HSE06 on r2SCAN geometries gives an O atom (bonded to 1 In and 3 Zn; 3.31 Å from the defect) at an O vacancy holding two H (charge +2; as one H on metal and a hydroxyl; the missing O was bonded to 3 In and 1 Zn; nearest metals Zn at 2.1 Å, In at 2.1 Å, In at 2.2 Å, In at 2.7 Å and Zn at 2.8 Å) in amorphous InZnO_x (In/Zn = 1/3) (remark: such values missed their lab check; a learned potential made the glass) an oxygen-17 quadrupolar coupling C_Q of 1.34 MHz. DD-PBE0 on HSE06 geometries gives a C-for-O substitution (C_O) in monoclinic ZrO2 (charge +2, spin 1, on the O site with 3 Zr at a mean 2.09 Å, about C1 symmetry, nucleus: Zr with 6 O at 2.03 to 2.19 Å and 1 C at 2.40 Å, 2.4 Å from the atom with the most spin) (remark: this charge is never the stable one; the ground state is unsure) a C_Q(⁹¹Zr) of 38.6 MHz and a Voronoi spin population of the atom of 0.086 electrons.